DFT results

r2SCAN+rVV10 predicts that hexagonal BaAuP (#194) has a density of states at the Fermi energy including spin-orbit interaction of 0.08 per eV per atom.
r2SCAN+rVV10 predicts that VTe2 (C2/m) has a layer thickness z_max − z_min from atomic coordinates of 3.60 Å, an interlayer distance in the bulk crystal of 6.40 Å and a closest interlayer contact distance of 3.68 Å.
RPA+ on r2SCAN's orbitals predicts that Cu_i diffusion in bixbyite Sc2O3 (charge state +2, unpaired electrons: 1) (remark: this method missed its lab check) has a migration energy Em for 3D transport of 0.76 eV.
r2SCAN+rVV10 gives triclinic C12H18Cu4I4N4 (#2) a heat of formation of -0.1 eV/atom.
r2SCAN+rVV10 predicts that rhombohedral Th8Co3IrSe4 (#166) has a density of states at the Fermi energy including spin-orbit interaction of 0.86 per eV per atom.
r²SCAN predicts that Cl on S's site next to a vacancy of S in 2H-MoS2 (P63/mmc) (remark: Cl_S–v_S(+1) has its parts in two layers) has a pair binding energy (> 0 is attractive) for (Cl_S-V_S)^{•} from Cl_S^{•} + V_S^{×} of 0.02 eV.
r²SCAN predicts that the (1 1 -1) surface of triclinic Pd3(AsO4)2 (#2) (O termination above O and As, from the bulk band edges) has an EA of 5.6 eV.
r2SCAN+rVV10 with HSE06 band edges gives Re on W's site in WMoS4 (P-6m2) (in the growth that favours it most) an E_form at the VBM (q = +1) of -0.01 eV, an E_form at the VBM (q = 0) of 1.08 eV and an E_form at the VBM (q = -1) of 2.75 eV.